Simulation summary

According to r²SCAN molecular dynamics, the N PKA in Si2N2O (sinoite-type, a > b > c, coordinated by 3 Si, 200-atom cell, T = 0 K, initial velocity along [0.24 -0.08 -1], 35° from a bond vector toward a neighbor, aimed to miss the Si atom 1.4 Å ahead by 1.0 Å, one run at a recoil energy of 20.6 eV) has a recoil atom kinetic energy after 2.67 fs of 16.98 eV, a recoil atom kinetic energy after 4.02 fs of 13.02 eV, a recoil atom kinetic energy after 5.46 fs of 10.21 eV, a recoil atom kinetic energy after 7.99 fs of 9.83 eV, a recoil atom kinetic energy after 11.83 fs of 7.69 eV and a recoil atom kinetic energy after 17.1 fs of 3.84 eV. According to r²SCAN molecular dynamics, the P PKA in InP [F-43m] (PKA bonded to 4 In, 144-atom supercell, T = 0 K, recoil about 3° off [100] and 52° from the direction to a bonded neighbor, impact parameter 1.9 Å with the In atom 4.5 Å ahead, single trajectory at a PKA energy of 10.9 eV) has a recoil atom kinetic energy after 4.05 fs of 10.35 eV, a recoil atom kinetic energy after 5.45 fs of 9.94 eV, a recoil atom kinetic energy after 8.35 fs of 8.85 eV, a recoil atom kinetic energy after 11.44 fs of 7.56 eV, a recoil atom kinetic energy after 18.47 fs of 5.23 eV and a recoil atom kinetic energy after 26.84 fs of 3.95 eV. According to r²SCAN molecular dynamics, the Ga PKA in GaSb [F-43m] (PKA bonded to 4 Sb, 144-atom supercell, T = 0 K, recoil about 3° off [100] and 53° from the direction to a bonded neighbor, impact parameter 2.0 Å with the Sb atom 4.7 Å ahead, single trajectory at a PKA energy of 13.1 eV) has a recoil atom kinetic energy after 6.76 fs of 12.48 eV, a recoil atom kinetic energy after 8.67 fs of 12.12 eV, a recoil atom kinetic energy after 12.59 fs of 11.23 eV, a recoil atom kinetic energy after 18.79 fs of 9.79 eV, a recoil atom kinetic energy after 25.42 fs of 8.64 eV and a recoil atom kinetic energy after 39.62 fs of 7.81 eV. At the r²SCAN molecular dynamics level, the N PKA in BN [F-43m] (E_recoil = 56.3 eV, single run, T = 0 K, N = 184 atoms, CN = 4 (B), PKA direction [0.32 -0.48 1], 26° off the PKA→B bond vector, impact parameter b = 0.6 Å to N 4.4 Å ahead) shows a recoil atom kinetic energy after 25.66 fs of 1.29 eV, a recoil atom kinetic energy after 39.68 fs of 1.67 eV, a recoil atom kinetic energy after 58.62 fs of 0.96 eV, a recoil atom kinetic energy after 87.2 fs of 0.68 eV and a recoil atom kinetic energy after 130.89 fs of 0.03 eV.